Simulation summary

Within CCSD(T) with measured sublimation enthalpies, the reaction MoO2F2(g) + 8/3 BH3(g) → Mo(s) + 2/3 BF3(g) + 2 BH2OH(g) + H2(g) is found to have a heat of reaction at 298 K (ΔH) of -6.43 eV. Within CCSD(T) with measured sublimation enthalpies, the reaction RuCl2(CO)3(g) + H2O(g) → Ru(s) + 3 CO(g) + 1/2 O2(g) + 2 HCl(g) is found to have a heat of reaction at 298 K (ΔH) of 3.47 eV. Within ωB97M(2) with measured sublimation enthalpies, the reaction Ir(C2H4)2Cp(g) + 9/2 N2H4(g) → Ir(s) + 9 HCN(g) + 11 H2(g) (remark: the same calculation in ωB97M-V missed its lab check) is found to have a heat of reaction at 298 K (ΔH) of 6.56 eV. the reaction Rh(hfac)(CO)2(g) + 1/2 Al(CH3)3(g) → Rh(s) + 1/2 Al(hfac)(CH3)2(g) + 1/2 Hhfac(g) + 1/4 C2H4(g) + 2 CO(g) (Hhfac: hexafluoroacetylacetone (enol), hfac: hexafluoroacetylacetonate) was studied in ωB97M(2) with measured sublimation enthalpies (remark: the same calculation in ωB97M-V missed its lab check), where its heat of reaction at 298 K (ΔH) equals -0.08 eV.